6H-SiC (P63mc) by evGW0@r²SCAN => calculated energy gap 2.93 eV [measured: band gap = 3.0 eV (6H, indirect)]
tau-MnAl (P4/mmm), -1.6% biaxial strain in the (110) plane by HSE06 hybrid DFT => calculated energy gap 0.00 eV
cubic AlCuNiIr (F-43m, no. 216), with the lattice vectors of IrPtCuAl by SCAN => calculated energy gap 0.00 eV
rhombohedral PdSrH6 (R-3m, no. 166) by revPBE0 => calculated energy gap 3.47 eV
rhombohedral In3BAsSb3 (R3m, no. 160) by SG4 => calculated energy gap 0.00 eV
double perovskite La2MgGeO6, under 10 GPa by DFT-LDA => calculated energy gap 4.41 eV
NiCu3In2 (P-3m1), +2.4% biaxial strain in the (10-10) plane, other dimensions held by HSE06 hybrid DFT => calculated energy gap 0.00 eV
tetragonal MgLa2Ca (P4mm, no. 99) by HSE06 hybrid DFT => calculated energy gap 0.00 eV
rhombohedral V2Ta3TiN6 (R32, no. 155), with the lattice vectors of TiTa3Nb2N6 by HSE06 hybrid DFT => calculated energy gap 0.00 eV
monoclinic MnCaCl6 (C2, no. 5) by GW (G0W0 from r²SCAN) => calculated energy gap 3.49 eV
cubic BiNa3S4 (I-43m, no. 217) by M05-2X => calculated energy gap 4.47 eV
orthorhombic B3AlP3As (Amm2, no. 38), under 3 GPa by r2SCAN meta-GGA (remark: doubtful: the gap is so narrow that the bands may be crossed or inverted) => calculated energy gap 0.08 eV
monoclinic CdLi2SiSe2Te2 (C2, no. 5) by HSE06 hybrid DFT => calculated energy gap 2.38 eV
monoclinic Li3H3N2 (Pm, no. 6) by r²SCAN+D4 => calculated energy gap 2.47 eV
tetragonal Au2RbCsH6 (I-4m2, no. 119) by HSE06 hybrid DFT => calculated energy gap 3.51 eV
cubic Si4C3Ge (P-43m, no. 215), under biaxial strain of +3% in the (001) plane, other dimensions fixed by GGA-PBEsol => calculated energy gap 0.00 eV